Computed values

- wurtzite AlN (P63mc), Al-on-N antisite defect, +3 charge state, S = 1/2, symmetry close to C1: HSE06 (remark: this charge is never the stable one) spin population summed over all Al atoms 0.71 electrons, spin population summed over all N atoms 0.28 electrons
- α-Al2O3 (R-3c), Cu interstitial defect, net charge +3, spin quantum number 1, approx. S6 local symmetry: HSE06 spin population summed over all Al atoms -0.01 electrons, spin population summed over all Cu atoms 1.00 electrons, spin population summed over all O atoms 1.01 electrons